Calculated properties

r²SCAN predicts that potassium aurate (Cmcm, #63) has a single-crystal elastic constant C11 of 20.0 GPa, a single-crystal elastic constant C12 of 23.0 GPa, a single-crystal elastic constant C13 of 16.3 GPa, a single-crystal elastic constant C22 of 87.9 GPa, a single-crystal elastic constant C23 of 39.7 GPa and a single-crystal elastic constant C33 of 204 GPa.

r²SCAN gives Y₂Zn₃Ga (Pmm2, #25) a single-crystal elastic constant C44 of 66.6 GPa, a single-crystal elastic constant C55 of 56.9 GPa and a single-crystal elastic constant C66 of 57.7 GPa.

r2SCAN+U predicts that PbNiCo₃O₈ (C2/m, #12) has a single-crystal elastic constant C46 of 6.3 GPa.

r2SCAN+rVV10 predicts that Ca₂Sn₃Bi₃ (P-62m, #189) has a single-crystal elastic constant C11 of 67.9 GPa, a single-crystal elastic constant C12 of 30.7 GPa, a single-crystal elastic constant C13 of 19.8 GPa, a single-crystal elastic constant C33 of 86.9 GPa and a single-crystal elastic constant C44 of 21.8 GPa.

r²SCAN gives Ti₄Rh₃Pt₂ (C2/m, #12) a single-crystal elastic constant C44 of 84.4 GPa, a single-crystal elastic constant C55 of 57.2 GPa, a single-crystal elastic constant C66 of 87.9 GPa, a single-crystal elastic constant C15 of 17.3 GPa, a single-crystal elastic constant C25 of -13.1 GPa and a single-crystal elastic constant C35 of -23.0 GPa.

r2SCAN+rVV10 predicts that MnAs₂Te₄ (C2/m, #12) has a single-crystal elastic constant C11 of 58.0 GPa, a single-crystal elastic constant C12 of 28.1 GPa, a single-crystal elastic constant C13 of 11.4 GPa, a single-crystal elastic constant C22 of 78.8 GPa, a single-crystal elastic constant C23 of 13.6 GPa and a single-crystal elastic constant C33 of 38.5 GPa.

r²SCAN gives Ti₃PtGa₂ (P4/mmm, #123) a single-crystal elastic constant C11 of 285 GPa, a single-crystal elastic constant C12 of 55.0 GPa, a single-crystal elastic constant C13 of 104 GPa, a single-crystal elastic constant C33 of 218 GPa, a single-crystal elastic constant C44 of 113 GPa and a single-crystal elastic constant C66 of 56.7 GPa.

r2SCAN+U predicts that Ca2MnO3 (Immm) has a single-crystal elastic constant C11 of 241 GPa, a single-crystal elastic constant C12 of 73.4 GPa, a single-crystal elastic constant C13 of 77.7 GPa, a single-crystal elastic constant C22 of 230 GPa, a single-crystal elastic constant C23 of 72.3 GPa and a single-crystal elastic constant C33 of 236 GPa.

r²SCAN predicts that beta-gallium(III) selenide has a single-crystal elastic constant C11 of 68.8 GPa, a single-crystal elastic constant C12 of 19.7 GPa, a single-crystal elastic constant C13 of 15.2 GPa, a single-crystal elastic constant C22 of 59.3 GPa, a single-crystal elastic constant C23 of 13.0 GPa and a single-crystal elastic constant C33 of 91.5 GPa.

r2SCAN+rVV10 gives C₇H₄N₂F₂ (P-1, #2) a single-crystal elastic constant C24 of 1.3 GPa, a single-crystal elastic constant C25 of 0.7 GPa, a single-crystal elastic constant C26 of -7.3 GPa, a single-crystal elastic constant C34 of 1.7 GPa, a single-crystal elastic constant C35 of 5.3 GPa and a single-crystal elastic constant C36 of -2.6 GPa.

r²SCAN predicts that Zr₂Ag₃In₃ (Pmmm, #47) has a single-crystal elastic constant C44 of 52.9 GPa, a single-crystal elastic constant C55 of 68.5 GPa and a single-crystal elastic constant C66 of 44.5 GPa.

r2SCAN+rVV10 predicts that H₉Si₃N (P-1, #2) has a single-crystal elastic constant C44 of 2.3 GPa, a single-crystal elastic constant C55 of 1.9 GPa, a single-crystal elastic constant C66 of 6.0 GPa, a single-crystal elastic constant C14 of 0.6 GPa, a single-crystal elastic constant C15 of 0.1 GPa and a single-crystal elastic constant C16 of -0.3 GPa.